Computed values

[r²SCAN] oxygen vacancy (V_O) close to the interface between amorphous Al₂O₃ and amorphous SiO₂, 1.7 Å into the amorphous SiO2 from interface 1 (remark: one site in one model; shallow levels aren't counted): equilibrium trap charge state with EF at Ev of a-Al₂O₃ = 2 e, stable charge q with the Fermi energy at the amorphous Al₂O₃ conduction-band edge = 0.00 e